Calculated properties

At the RPBE on rescaled r2SCAN geometries level, Clᵢ in hexagonal Ru (P6₃/mmc, No. 194) (p(HCl) = p(H₂) = 1 bar, assuming no compound formation) (remark: not checked against measurements; the small cell strains the interstitial, raising its energy) shows a common logarithm of the equilibrium Cl-to-host atom ratio in solid solution at 100 °C of -111.0, a common logarithm of the equilibrium Cl-to-host atom ratio in solid solution at 400 °C of -63.9 and a common logarithm of the equilibrium Cl-to-host atom ratio in solid solution at 800 °C of -42.0.